Calculated properties

[r²SCAN+D3(BJ)] BaSn3O4, sheet (remark: doubtful): electron affinity = 3.5 eV